Simulation summary

Compound, Space group, Functional, Highest mode slope [cm-1/GPa], Highest mode Gruneisen parameter, Least Gruneisen parameter of modes from 50 cm-1, Bulk modulus [GPa]
Ga2SnO4 (gallium tin oxide), "Ama2, No. 40", r²SCAN, 2.3, 0.17, -2.3, 60
NaTiO(PO4), P21/c, r²SCAN, 4.4, 0.36, -1.4, 92